Calculated properties

r²SCAN+SOC gives In5Sb4Bi (I-4m2) a theoretical energy band gap of 0.00 eV.

PBE predicts that MoW2Si6 (Fmmm) (uniaxially strained by -0.8% along [010]) has an average volume per atom of 13.6 Å³ per atom.

LDA predicts that TaHf5N6 (Amm2) (remark: doubtful: it includes the strain energy of another functional's geometry) has a formation enthalpy of -2.25 eV per atom.

PBEsol predicts that GaAuTe2 (I4/mcm) has a theoretical energy band gap of 0.00 eV.

PBE gives theta-alumina (uniaxially strained by +3% along [010]) a CBM effective mass of 0.36 m₀.

LDA predicts that HgTi3 (Pm-3m) has a density of states at the Fermi energy of 1.083 states/eV per atom.

PBE predicts that Cs3ClBr2 (P-6m2) has a formation enthalpy of -1.90 eV per atom.

PBE predicts that a 2D sheet of SnO (tin monoxide) has a lattice constant a of 3.834 angstrom, an average nearest-neighbor distance of 2.249 angstrom, a thickness excluding van der Waals radii of 2.354 angstrom, a shortest bond length from O to its first coordination sphere of 2.249 angstrom and a longest O bond length in the first coordination shell of 2.249 angstrom.

r²SCAN+rVV10 gives GaB4N5 (R3m) (+2% (10-10) biaxial strain) a theoretical energy band gap of 2.47 eV.

revPBE+D3 predicts that BiF3 (bismuth trifluoride) (P6_3/mmc) has a formation enthalpy of -2.53 eV per atom. In the lab, BiF3 (phase not stated) shows a formation enthalpy of -211 kcal/mol (298 K).

PBEsol predicts that Ga2Zn3Ag3 (P-6m2) has a D(E) averaged from about 0.2 eV below to about 0.2 eV above E_F of 0.232 states/eV per atom.

PBE predicts that Cd3S2Te (I-4m2) has an average volume per atom of 29.2 Å³ per atom.

PBE predicts that GeSi9 (R3m) has a direction-averaged hole mass m_h (harmonic mean) of 0.207 m₀.

LDA gives ZrBaO2Cl2 (P4mm) a theoretical lowest direct band-gap energy E_dir of 1.686 eV.

PBEsol gives AlInAsP (R3m) a theoretical lowest direct band-gap energy E_dir of 0.765 eV.

PBE predicts that PbLaLiP2 (Pmmm) has a formation enthalpy of -0.73 eV per atom.